Computed values

crystal & symmetry & system & method & remark & result \\
\hline
AuLiP2 & Cc & - & PBEsol & - & calculated gap between the highest occupied and lowest unoccupied levels 0.112 eV \\
ε-indium monoselenide & - & point defect Cr_In (site 1 of 2), with 25% chromium & HSE06 & doubtful: the moment doesn't fit the electron count, so bands are partly filled on this k-mesh & calculated gap between the highest occupied and lowest unoccupied levels 0.000 eV; net spin magnetic moment per cell 3.875 Bohr magnetons; maximum local spin moment 3.531 Bohr magnetons \\
SnSi4 & Cm & point defect B_Si (site 2 of 5), 1 out of 24 & SCAN & - & calculated gap between the highest occupied and lowest unoccupied levels 0.000 eV \\
calcium strontium orthosilicate & P21/m & point defect Sb_Si, 1 out of 4 & sX-LDA & - & calculated gap between the highest occupied and lowest unoccupied levels 1.988 eV; net spin magnetic moment per cell 1 Bohr magnetons; maximum local spin moment 0.295 Bohr magnetons \\
GaAl4P2Sb3 & Imm2 & neutral P vacancy, 30-atom cell & LDA & - & calculated gap between the highest occupied and lowest unoccupied levels 0.000 eV \\
CoCdC2O6 & R-3 & - & LC-ωPBE & - & calculated gap between the highest occupied and lowest unoccupied levels 10.02 eV; maximum local spin moment 2.708 Bohr magnetons \\
FrAuSe & Cmcm & Hg substituting for Au, 12.5% Hg & DD-r2SCANH & - & calculated gap between the highest occupied and lowest unoccupied levels 1.815 eV; net spin magnetic moment per cell 1 Bohr magnetons; maximum local spin moment 0.225 Bohr magnetons \\
GaBP2 & P-4m2 & point defect Si_P, 1 out of 16 & SCAN+rVV10 & doubtful: the moment doesn't fit the electron count, so bands are partly filled on this k-mesh & calculated gap between the highest occupied and lowest unoccupied levels 0.000 eV \\